WC run on BaSrZr2O6 (P4/mmm), -4.5% biaxial strain in the (001) plane, other dimensions held finished: computed direct band gap = 3.263 eV
HSE06@PBE run on Li2TaNbO6 (R3), +3.6% biaxial strain in the (0001) plane finished: computed direct band gap = 5.353 eV
PBEsol run on GeO6Sc2Ti (No. 146), -1% biaxial strain in the (0001) plane finished: computed direct band gap = 1.691 eV
r2SCAN+rVV10 run on Hf2ZrS6 (P-3m1), +4.5% shear strain between [11-20] and [1-100] finished: computed direct band gap = 1.542 eV